Q: What does PBEsol ΔSCF on r²SCAN+rVV10 geometries give for a Hf atom (in C7H12HfNO2; bonded to 2 O, N and 5 C, and to O of the surface) of the adsorbed product of the step O-Hf(C5H5)(NMe2)2* + H2O2 → O-Hf(C5H5)(NMe2)(OOH)* + HNMe2 (earlier: HfCp(NMe2)3 binds at O-H and loses NMe2 as HNMe2) on low-cristobalite SiO2 (101) facet terminated by single silanols at 4.9/nm² (θ = 0.61 nm⁻²) (remark: not checked against measurements; the product may have lower forms; less sure for a transition metal in a compound)?
A: The core-level Hf 4f7/2 binding-energy shift (relative to Hf bonded to 3 N and 5 C in gaseous HfCp(NMe2)3) is 0.93 eV.

Task: estimate the HSE06 ΔSCF on r²SCAN+rVV10 geometries result for a surface Hf atom (bonded to 6 O; 1.7 Å below the adsorbate-free surface's top heavy atom) beside reacted SiMe3Cl (split into C3H9Si (on N) and Cl (on Hf)) on amine-functionalized monoclinic HfO2(001) bearing 3.8 bridging NH2 and 3.8 bridging OH groups per square nanometer (θ = 0.95 nm⁻²) (remark: its lab check passed, but had no case like this; the surface is metastable, as it has a lower form; other products may be lower; less sure for a transition metal in a compound).
Answer: core-level Hf 4f7/2 binding-energy shift (relative to the substrate's own line) 0.07 eV